DFT results

Q: What does r2SCAN+rVV10 give for pseudomorphic cobalt on rhenium (0001) (1 ML coverage)?
A: The WF is 4.43 eV, the shortest interfacial bond length to substrate Re is 2.53 Å, the net Bader charge per atom of the first layer is -0.01 e, the absolute Hirshfeld spin moment per atom of the top layer is 1.82 Bohr magnetons and the surface d-band center vs. E<sub>F</sub>, top layer is -1.55 eV.

Task: estimate the r2SCAN+rVV10 result for cubic (B1) Al<sub>0.75</sub>Sc<sub>0.25</sub>N with 6.25% Mg on the cation sublattice and 2.08% compensating vacancies on the N sublattice (zero stress, one Al<sub>33</sub>Sc<sub>12</sub>Mg<sub>3</sub>N<sub>47</sub> special quasirandom structure (SQS)) (remark: this method missed its lab check).
Answer: relative energy with respect to the wurtzite phase 106.1 meV per formula unit

Task: estimate the vdW-DF2 result for tricarbonyl(2,3-dimethylbutadiene)ruthenium adsorbed on bare W(110) (coverage 0.88 per nm², reacted: split into RuC8H10O2 (on W) and CO (on W), 1 Ru-C bond opened) (remark: the same calculation in r2SCAN+rVV10 missed its lab check; other products may be lower).
Answer: reactive chemisorption energy, gas-phase reference (negative = exothermic) -3.11 eV

Task: estimate the DFT-r2SCAN result for interstitial O in wurtzite InN in P63mc.
Answer: shortest O–N separation, defect charge +2 1.29 Å and shortest O–N separation, defect charge +1 1.35 Å